DFT results

Formula & System & Functional & Result \\
\hline
encounter complex of HfF$_{4}$ and HN(CH$_{3}$)$_{2}$ in the gas-phase protolysis yielding Hf(N(CH$_{3}$)$_{2}$)F$_{3}$ and HF & S = 0 & ωB97X-D3(BJ) & Hf–F distance (bond broken in the reaction) 1.93 Å; Hf-F Mayer bond order (bond broken by the reaction) 0.92; H–N distance (bond broken in the reaction) 1.02 Å; H-N Mayer bond order (bond broken by the reaction) 0.95; r(Hf–N) for the bond made in the reaction 2.40 Å; Mayer bond order (MBO) of the Hf–N bond created during the reaction 0.36 \\
pre-reaction complex of the gas-phase ligand exchange HfF$_{4}$ + SiCl(CH$_{3}$)$_{3}$ → HfClF$_{3}$ + SiF(CH$_{3}$)$_{3}$ & S = 0 & ωB97X-D3(BJ) & Hf–F distance (bond broken in the reaction) 1.93 Å; Hf-F Mayer bond order (bond broken by the reaction) 0.89; Si–Cl distance (bond broken in the reaction) 2.14 Å; Si-Cl Mayer bond order (bond broken by the reaction) 0.86; r(Hf–Cl) for the bond made in the reaction 2.77 Å; Mayer bond order (MBO) of the Hf–Cl bond created during the reaction 0.30 \\